Compound, Case, Theory, Remark, Log10 of the reverse rate constant in s⁻¹ (250 °C), Log10 of the reaction probability per collision (250 °C)
"methylated amorphous SiO2 as a model for SiOCH, with 2.8 Si–CH3 nm⁻² and 1.4 OH nm⁻²", "reaction O-H* + Ru(acac)2(CO)2 → O-Ru(acac)(CO)2* + Hacac (Ru(acac)2(CO)2 = bis(acetylacetonato)dicarbonylruthenium) at a full inhibitor layer of acetic acid (bound by AcOH + OH* → C2H3O2* + H2O; 0.7 per nm²), 1.45 nm² surface unit cell, gas-phase pressure of 10 Pa", transition-state theory on rev-vdW-DF2//r²SCAN+rVV10, "not checked against measurements; from a constrained structure, not a true saddle; one patch of a glass that a learned potential made; the slab may have a lower form; the top may be a constrained point on the way into the layer; with estimated vibrations", 8.5, -18.7